DFT results

| Formula | Space group | Case | Functional | Remark | Result |
|---|---|---|---|---|---|
| KInGe2O6 | C2/c | (001) surface, 8.2 Å film | r²SCAN+D3(BJ)-ATM | - | surface energy σ 1.33 J/m^2 |
| Cd2ZnS2Te | Imm2 | (100) face, 8.3 Å thick film | r²SCAN-L | doubtful: it includes the strain energy of another functional's geometry | surface energy σ 0.30 J/m^2 |
| SnSiGe2 | Pmc21 | (010) surface, 7.1 Å film, hydrogen-capped | HISS | - | calculated lowest direct bandgap 1.493 eV |
| Pb2Bi2S3Po2 | P-3m1 | antimony at the polonium position (SbPo), substituted fraction x = 1/8 | optB86b-vdW | doubtful: it includes the strain energy of another functional's geometry | ΔE_sub 0.88 eV |
| Rh2NiZn3 | P-3m1 | aluminum at the zinc position (AlZn) (next to 1 Ni, 7 Rh and 6 Zn), substituted fraction x = 1/18 | r²SCAN | - | cell length a 4.162 angstrom; unit cell dimension c 10.21 angstrom; mean distance between the dopant and its 14 nearest neighbours 2.730 angstrom; relative variation of the volume per atom -0.076 % |
| MoMnFeGa | F-43m | - | r²SCAN | - | elastic constant C44 140.3 GPa; polycrystalline Poisson's ratio ν (Hill average) 0.283; polycrystalline longitudinal sound velocity 6.761 km/s; polycrystalline shear wave velocity 3.721 km/s; θ_D from the mean sound velocity 534.9 K |
| Mg2Cd3Se2Te3 | Imm2 | (010) face, 6.7 Å thick film | r²SCAN+rVV10 | - | E_vac − E_CBM 3.84 eV |
| ZrPdAs | P31m | titanium at the zirconium position (TiZr), substituted fraction x = 1/9 | r²SCAN | - | cell length a 6.709 angstrom; unit cell dimension c 3.954 angstrom; mean distance between the dopant and its 11 nearest neighbours 2.918 angstrom; relative variation of the volume per atom -0.927 % |
| LaZrNbN3 | P21/m | (100) face, 11.2 Å thick film | r²SCAN | - | density of electronic states g(E) within roughly 0.2 eV on either side of the Fermi level 0.384 states/eV per atom |
| KBaHgSb | F-43m | - | r²SCAN | - | electron band mass 0.22 m0 |
| Cd4MnS4Se | I-4 | (100) face, 4.6 Å thick film | HSE | - | largest single-site spin moment (m_max) 4.413 μ_B |
| Cu3Ti-type Cu3Sn | - | (001) face, 4.8 Å thick film | r²SCAN | - | surface energy σ 0.81 J/m^2 |
| CsKO8Br2 | R-3m | - | HSE | - | incompressibility 12 GPa |
| BaSrMg4 | F-43m | neutral barium interstitial (Ba_i), cell size N_atoms = 24 | rMS-RPBEl | - | density of electronic states g(E) within roughly 0.4 eV on either side of the Fermi level 0.739 states/eV per atom |
| FeNi5 | Cmmm | - | MACE-MPA-0 (machine-learned potential) | - | G_VRH 96.88 GPa; Young's modulus (Voigt–Reuss–Hill average) 251.1 GPa; polycrystalline Poisson's ratio ν (Hill average) 0.296; polycrystalline longitudinal sound velocity 6.188 km/s; polycrystalline shear wave velocity 3.332 km/s; θ_D from the mean sound velocity 496.8 K |
| HfTi2Te6 | P-31m | ultrathin sheet, thickness of 2 layers | SCAN+rVV10 | - | calculated band gap 0.00 eV |
| Ga3BN3P | P3m1 | (11-20) face, 4.8 Å thick film | GGA-PBEsol | - | surface energy σ 1.59 J/m^2 |
| MnHfF6 | R-3 | (10-10) surface, 6.7 Å film | GGA-PBEsol | - | surface energy σ 0.32 J/m^2 |
| FeCo2Pt5Ni2 | P2/m | - | r²SCAN | - | formation energy per atom -0.19 eV/atom |
| Hf2N (dihafnium nitride) | Pnnm | (001) face, 9.6 Å thick film | BEEF-vdW | - | density of electronic states g(E) within roughly 0.2 eV on either side of the Fermi level 0.648 states/eV per atom |
| CrPd14Te | P4/mmm | neutral palladium vacancy (VPd) (site 3 of 5), cell size N_atoms = 32 | OFR2 | doubtful | net μ_spin per cell 2.037 μ_B |
| TiZn | P4/mmm | (101) surface, 13.5 Å film | PET-MAD-S 1.6 (machine-learned potential) | - | surface energy σ 1.92 J/m^2 |
| CoCu4Al5 | C2/m | (100) surface, 5.0 Å film | HSE | - | WF 3.85 eV |
| Y6SbTe3S2 | C2/m | neutral yttrium vacancy (VY) (site 1 of 2), cell size N_atoms = 36 | r²SCAN | - | mean outward relaxation of the nearest neighbours around the defect 0.004 angstrom; largest displacement of a host atom 0.202 angstrom |